Crystal	Space group	Functional	Result
Cu12Ti5O16	I23	r2SCAN with independent particles and HSE06's gap, at long wavelengths	long-wave birefringence by independent particles 0.000; long-wave refractive index by independent particles 1.87
cubic Mg6MnS8	Fm-3m, cubic	an independent-particle absorption spectrum (r2SCAN, shifted to HSE06's gap)	long-wave birefringence by independent particles 0.000; long-wave refractive index by independent particles 2.50; electronic permittivity by independent particles 6.25; limiting solar efficiency of a film 100 nm thick 14.8 %; calculated height of the onset of absorption above the band gap 0.47 eV
Sm2CuFeO6	P21/c	r2SCAN+U with independent particles and r2SCAN+U's gap, at long wavelengths	long-wave birefringence by independent particles 0.182; long-wave refractive index by independent particles 3.23
orthorhombic DyWN3	Pna21, orthorhombic	r2SCAN with independent particles and G0W0's gap, at long wavelengths	long-wave birefringence by independent particles 0.202; long-wave refractive index by independent particles 3.30
triclinic Tl4CdNb2O8	P-1, triclinic	r2SCAN with independent particles and HSE06's gap, at long wavelengths	long-wave birefringence by independent particles 0.020; long-wave refractive index by independent particles 2.09
orthorhombic Zn3Sn4O7	Cmc21, orthorhombic	r2SCAN with independent particles and HSE06's gap, at long wavelengths	long-wave birefringence by independent particles 0.021; long-wave refractive index by independent particles 2.17
monoclinic Be2In2Si2O7	Pc, monoclinic	r2SCAN with independent particles and HSE06's gap, at long wavelengths	long-wave birefringence by independent particles 0.220; long-wave refractive index by independent particles 1.94
orthorhombic Rb2Te2	Pbam, orthorhombic	r2SCAN+rVV10 with independent particles and HSE06's gap, at long wavelengths	long-wave birefringence by independent particles 0.651; long-wave refractive index by independent particles 2.37